DFT results

trigonal HfNb5C3N3 (P3m1), neutral vacant carbon site (site 3 of 3), calculated in a cell of 48 atoms; hybrid DFT (HSE06); density of states within about 0.4 eV of the Fermi level 0.258 states/eV per atom
cubic TiNbMo2 intermetallic (F-43m), neutral niobium on the titanium site, calculated in a cell of 32 atoms; DFT-PBEsol; density of states within about 0.4 eV of the Fermi level 1.029 states/eV per atom
rhombohedral V5Co8 intermetallic (R-3m), (10-11)-oriented surface, thickness t = 3.9 Å; DFT (r2SCAN) (remark: doubtful); work function 4.42 eV
cubic perovskite BaNbO3, substitutional tantalum on the niobium site, 1 of 8 replaced; DFT (r2SCAN); lattice constant a 4.100 Å; mean distance from the doped site to its 6 nearest neighbours 2.018 Å; change in volume per atom 0.012 %
Ta2Te3 (C2/m), sheet, 1 layer; HISS; density of states within about 0.2 eV of the Fermi level 0.292 states/eV per atom
M-GdNbO4, substitutional magnesium on the niobium site, 1 of 4 replaced; DFT-PBEsol; substitution energy 8.21 eV
tetragonal ordered Hf0.5Ti0.25Zr0.25O2 (I-4); hybrid DFT (HSE06) (remark: doubtful: it includes the strain energy of another functional's geometry); energy of mixing from Hf3ZrO8 and Ti3ZrO8 in the I-42m structure -29.31 meV/atom
CdZnSeTe (Pmn21), Cu substituting for Zn, 1 in 8; DFT (LDA) (remark: doubtful: it includes the strain energy of another functional's geometry); substitution energy 1.35 eV